DFT results

Pb substituting for Y (8-fold site) in Y5Si3 (P63/mcm) (1 in 30) was studied in r2SCAN+rVV10, where its electronic density of states near the Fermi level (within about 0.4 eV) equals 0.565 states/eV per atom. LaCu2GaGe (I4mm, #107) was studied in PBEsol, where its electronic density of states near the Fermi level (within about 0.4 eV) equals 0.391 states/eV per atom. AuZn5 (P21/m) was studied in optB88-vdW, where its electronic density of states near the Fermi level (within about 0.4 eV) equals 0.257 states/eV per atom. Within r2SCAN, strontium substituting for rhodium (Sr(Rh)) in TiRh3 (Pm-3m, #221) (1 in 24) is found to have an electronic density of states near the Fermi level (within about 0.4 eV) of 0.790 states/eV per atom. A neutral vacancy on the lanthanum sublattice (V(La)) in La2ScRh4P3 (P-4m2, #115) (30-atom cell) was studied in r2SCAN, where its electronic density of states near the Fermi level (within about 0.4 eV) equals 0.515 states/eV per atom. TaNbNi (Fmmm, #69) was studied in r2SCAN+SOC, where its electronic density of states near the Fermi level (within about 0.4 eV) equals 0.907 states/eV per atom. Cadmium substituting for indium (Cd(In)) (8-fold site) in Ca3Zn8In3 (C2/m, #12) (1 in 6) was studied in MVS, where its electronic density of states near the Fermi level (within about 0.4 eV) equals 0.360 states/eV per atom. Within r2SCAN+SOC, a neutral Bi-on-Ca antisite in SrCaBi6 (P4/mmm) (32-atom cell) (remark: doubtful) is found to have an electronic density of states near the Fermi level (within about 0.4 eV) of 0.576 states/eV per atom. Within r2SCAN+SOC, Pb substituting for Si in Y2RuFeSi2 (P-4m2) (1 in 8) is found to have an electronic density of states near the Fermi level (within about 0.4 eV) of 0.699 states/eV per atom. Within rMS-RPBEl, Ca4Au2Ge (R-3m, #166) is found to have an electronic density of states near the Fermi level (within about 0.4 eV) of 0.371 states/eV per atom. Within rev-vdW-DF2, magnesium substituting for lithium (Mg(Li)) in Li2CaZrAs4 (P4mm, #99) (25% Mg) is found to have an electronic density of states near the Fermi level (within about 0.4 eV) of 0.255 states/eV per atom. Within r2SCAN+SOC, rhenium substituting for gold (Re(Au)) in purple plague (AuAl2) (Fm-3m, #225) (1 in 16) (remark: doubtful) is found to have an electronic density of states near the Fermi level (within about 0.4 eV) of 0.346 states/eV per atom. Mg6IrZn (I4/mmm) was studied in rMS-RPBEl, where its electronic density of states near the Fermi level (within about 0.4 eV) equals 0.312 states/eV per atom. Within LDA, silicon substituting for arsenic (Si(As)) in NaCl-type InAs (12.5% Si) is found to have an electronic density of states near the Fermi level (within about 0.4 eV) of 0.495 states/eV per atom. A neutral zinc-on-aluminum antisite (Zn(Al)) (13-fold site) in RhZn2Al6 (P31m, #157) (27-atom cell) was studied in HISS, where its electronic density of states near the Fermi level (within about 0.4 eV) equals 0.283 states/eV per atom. Within HSE06, gallium substituting for silicon (Ga(Si)) in Sc3Zn4Si2 (P31m, #157) (1 in 6) is found to have an electronic density of states near the Fermi level (within about 0.4 eV) of 0.248 states/eV per atom. Within LDA, HfZrZn4 (F-43m, #216) is found to have an electronic density of states near the Fermi level (within about 0.4 eV) of 0.958 states/eV per atom. A neutral vacancy on the hafnium sublattice (V(Hf)) (site 2 of 2) in Hf2TiNbN4 (I-4m2, #119) (32-atom cell) was studied in PBEsol, where its electronic density of states near the Fermi level (within about 0.4 eV) equals 0.360 states/eV per atom. Ir7Rh3 (P-1, #2) was studied in EV93, where its electronic density of states near the Fermi level (within about 0.4 eV) equals 1.098 states/eV per atom. Within r2SCAN, Ta5GaB2 (Fmmm, #69) is found to have an electronic density of states near the Fermi level (within about 0.4 eV) of 0.426 states/eV per atom. Within vdW-DF2, Ge2Si5C (P3m1, #156) is found to have an electronic density of states near the Fermi level (within about 0.4 eV) of 0.075 states/eV per atom. Bi substituting for Te in ZrNbSe2Te2 (P2/m) (1 in 8) was studied in LDA, where its electronic density of states near the Fermi level (within about 0.4 eV) equals 0.579 states/eV per atom. Within OFR2, tin substituting for aluminum (Sn(Al)) in Rh3CuAl2 (P4/mmm, #123) (1 in 8) is found to have an electronic density of states near the Fermi level (within about 0.4 eV) of 0.527 states/eV per atom. Within HSE06, Hf3TiN4 (P4/mmm, #123) is found to have an electronic density of states near the Fermi level (within about 0.4 eV) of 0.302 states/eV per atom. LaScAl4 (C2/m, #12) was studied in SG4, where its electronic density of states near the Fermi level (within about 0.4 eV) equals 0.598 states/eV per atom. Antimony substituting for germanium (Sb(Ge)) in Mo4AlGeC2 (P-6m2, #187) (1 in 4) was studied in PBEsol, where its electronic density of states near the Fermi level (within about 0.4 eV) equals 0.602 states/eV per atom. A neutral oxygen interstitial (O(i)) in CaAg2Si2 (I4/mmm, #139) (25-atom cell) was studied in PBEsol, where its electronic density of states near the Fermi level (within about 0.4 eV) equals 0.305 states/eV per atom. Within AM05, hafnium substituting for platinum (Hf(Pt)) in Pt2Si (I4/mmm, #139) (1 in 16) is found to have an electronic density of states near the Fermi level (within about 0.4 eV) of 0.387 states/eV per atom. Within PBEsol, PdPtSi (P4/nmm, #129) is found to have an electronic density of states near the Fermi level (within about 0.4 eV) of 0.225 states/eV per atom, a G_Hill of 60.28 GPa, a Hill-averaged Young's modulus of 164.5 GPa, a C11 of 261.4 GPa, a C12 of 177.2 GPa and a C13 of 144.1 GPa. Within r2SCAN, beta-Cr2N (P-31m) is found to have an electronic density of states near the Fermi level (within about 0.4 eV) of 1.024 states/eV per atom. Within vdW-DF, Sb substituting for W (site 1 of 2) in NbW3Se8 (Imm2) (1 in 6) is found to have an electronic density of states near the Fermi level (within about 0.4 eV) of 0.236 states/eV per atom. La4SbSe3 (I4/mmm, #139) was studied in HSE06, where its electronic density of states near the Fermi level (within about 0.4 eV) equals 0.438 states/eV per atom.